DFT results

Ba2O(O2) (C2/m)
functional: DFT-r2SCAN
magnetization M: 0.0 μB/atom

CoAlB (Pmmm)
functional: DFT-r2SCAN
remark: the magnetic order is undecided
magnetization M: 0.2 μB/atom

ScHfC2N5 (P-1)
functional: r²SCAN+rVV10
magnetization M: 0.0 μB/atom

La2ZnNiS5 (I4/mmm)
functional: r²SCAN+rVV10
magnetization M: 0.0 μB/atom

MgBeW2N4 (R3m)
functional: DFT-r2SCAN
magnetization M: 0.0 μB/atom

LiBaLaTeS2 (Pnma)
functional: DFT-r2SCAN
magnetization M: 0.0 μB/atom

MoAu3P2 (P3)
functional: r²SCAN+rVV10
magnetization M: 0.0 μB/atom

MnIr3 (Pm-3m)
functional: DFT-r2SCAN
magnetization M: 0.0 μB/atom

Cr5Te6 (P-31m)
functional: DFT-r2SCAN
magnetization M: 1.6 μB/atom

Cu2FeAlO5 (Cmcm)
functional: r²SCAN+U
magnetization M: 0.0 μB/atom

TiSn2As4 (R-3m)
functional: r²SCAN+rVV10
magnetization M: 0.0 μB/atom

Ni2O (Pn-3m)
functional: r²SCAN+U
magnetization M: 0.0 μB/atom

Fe2ScSbS5 (P-1)
functional: r²SCAN+rVV10
magnetization M: 0.0 μB/atom

SrTaCu2As3 (R3m)
functional: DFT-r2SCAN
magnetization M: 0.0 μB/atom

K2MgMn2P2F2 (I4/mmm)
functional: DFT-r2SCAN
magnetization M: 0.0 μB/atom

Sn3Si3Bi (P-3m1)
functional: DFT-r2SCAN
magnetization M: 0.0 μB/atom

TlMg2OsO6 (R-3)
functional: DFT-HSE06
magnetization M: 0.0 μB/atom

TiGe2N4 (P6_3/mmc)
functional: DFT-r2SCAN
magnetization M: 0.0 μB/atom

ZnScN (P3)
functional: DFT-r2SCAN
magnetization M: 0.0 μB/atom

K2Ag3AuTe3 (C2/m)
functional: r²SCAN+rVV10
magnetization M: 0.0 μB/atom

NiSc2Ti3N6 (C2/m)
functional: DFT-r2SCAN
remark: the magnetic order is undecided
magnetization M: 0.1 μB/atom

YCr2Fe2Al8 (Fmmm)
functional: DFT-r2SCAN
magnetization M: 0.3 μB/atom

BeCoAlO4 (Pnma)
functional: r²SCAN+U
magnetization M: 0.0 μB/atom

Be2AlGe2N5 (C222_1)
functional: DFT-r2SCAN
magnetization M: 0.0 μB/atom

Hf2V5Ni3 (P2_1/m)
functional: DFT-r2SCAN
remark: the magnetic order is undecided
magnetization M: 0.0 μB/atom

Zr4C3 (C2/c)
functional: DFT-r2SCAN
magnetization M: 0.0 μB/atom

AgZnBSe3 (Cc)
functional: r²SCAN+rVV10
magnetization M: 0.0 μB/atom

ScSb3S6 (C2/m)
functional: r²SCAN+rVV10
magnetization M: 0.0 μB/atom

BaFe2O4 (Cmc2_1)
functional: r²SCAN+U
magnetization M: 0.0 μB/atom

Gd2SnO5 (Pbam)
functional: r²SCAN+rVV10
magnetization M: 0.0 μB/atom

Ga2Ge7 (Pmma)
functional: DFT-PBEsol
magnetization M: 0.0 μB/atom

Ca2Nd2Cu3O8 (I4/mmm)
functional: DFT-r2SCAN
remark: 4f moments left out
magnetization M: 0.0 μB/atom